Calculated properties

1. RhCu₄Zn₅(101) surface (P4/mmm, no. 123), d_slab = 5.8 Å: HSEsol calculated electronic band gap 0.0 eV
2. Ga₄PAs₂Sb (P3m1, no. 156), substitutional tellurium impurity at the antimony site (Te_Sb) (site 1 of 2), on 1 of 6 sublattice sites: MACE-MPA-0 (machine-learned potential) substitutional energy -0.3 eV
3. NbPd2 (Immm), In substituting for Pd, 1 in 18: optB88-vdW DOS near E_F (about ±0.4 eV) 0.609 states/eV per atom
4. Ag₂Nb₂SeS₅ (Cm, no. 8): PBEsol volume per atom 18 A^3/atom
5. CaTi2O4 (Cmcm), Lu substituting for Ca, 1 in 6: HSE06 DOS near E_F (about ±0.4 eV) 0.117 states/eV per atom
6. B13C2 (R-3m), O substituting for B (next to 5 B and 1 C), 1 in 52: SevenNet-0 (machine-learned potential) substitutional energy 0.2 eV
7. Sn3S5Se (P31m), sheet, 2 layers: HSE06+D3 cleaving energy 0.2 J m⁻²
8. Zn₂SnSe₄ (I-42m, no. 121), neutral selenium-site vacancy (V_Se), 35 atoms per supercell, pure elements as reference: r²SCAN formation energy E_f 1.9 eV
9. AuAg₅In₂ (Pbam, no. 55), substitutional lithium impurity at the silver site (Li_Ag) (site 3 of 3), on 1 of 20 sublattice sites: r²SCAN unit-cell parameter a 5.945 angstrom, lattice parameter b 11.97 angstrom, c lattice constant 4.111 angstrom, average distance from the dopant site to its 12 nearest neighbors 2.934 angstrom, relative change in volume per atom -0.403 %
10. MnPd₁₀ (C2/m, no. 12): r²SCAN DOS near E_F (about ±0.4 eV) 1.096 states/eV per atom, DOS spin polarization near E_F -22.69 %, maximum atom-resolved spin moment 4.262 μB
11. ScPdIn₂, film, in (001) orientation,, roughly 11 angstroms thick, using the ordered phase's crystallographic axes: HSE06 DOS near E_F (about ±0.2 eV) 0.434 states/eV per atom
12. TaMoN2 (P-3m1), (10-10) surface, 12.4 Å film: HSE06 (remark: doubtful: it includes the strain energy of another functional's geometry) surface energy 2.2 J m⁻²